Compound & Symmetry & Functional & Remark & Formation energy [eV per atom] \\
\hline
Hf4BP3 & Pm-3m & revTPSS & - & -1.11 \\
Na$_{2}$NiPbO$_{4}$ & P2/m, No. 10 & DFT (LDA) & doubtful: it includes the strain energy of another functional's geometry & -1.47 \\
SrO$_{4}$ & C2/c, No. 15 & DFT (PBEsol) & - & -1.15 \\
Mg$_{2}$CdI$_{6}$ & C2/m, No. 12 & MACE-MPA-0+D3(BJ) (machine-learned potential) & - & -1.23 \\
InAlPBi & P3m1, No. 156 & PET-OMat-S (machine-learned potential) & - & -0.03 \\
Ti$_{3}$Rh$_{5}$Al$_{4}$ & Pmm2, No. 25 & OFR2 & doubtful: it includes the strain energy of another functional's geometry & -0.76 \\
Zr2Pt3 & I4/mmm & DFT (LDA) & doubtful: it includes the strain energy of another functional's geometry & -1.06 \\
In$_{7}$NAs$_{3}$Sb$_{3}$ & R3m, No. 160 & MACE-MPA-0 (machine-learned potential) & - & -0.01 \\
Ti3MoRu2 & P4/mmm & SevenNet-0 (machine-learned potential) & - & -0.64 \\
C$_{3}$H$_{7}$AsO$_{2}$ & P-1, No. 2 & rVV10 & - & -0.35 \\
FePt$_{2}$Ag & P4/mmm, No. 123 & DFT (PBEsol) & - & -0.12 \\
A15 Mo$_{3}$Sn & - & DFT (PBEsol) & - & 0.01 \\
ordered HgBe$_{2}$Se$_{1.5}$Te$_{1.5}$ & P3m1, No. 156 & rSCAN & doubtful: it includes the strain energy of another functional's geometry & -0.43 \\
HgZnTe2 & P3m1 & PET-OMat-S (machine-learned potential) & - & -0.29 \\
GdCuO$_{2}$ & R-3m, No. 166 & SevenNet-l3i5 (machine-learned potential) & - & -2.34 \\
FeV2TeS5 & Cm & DFT (LDA) & doubtful: it includes the strain energy of another functional's geometry & -0.66 \\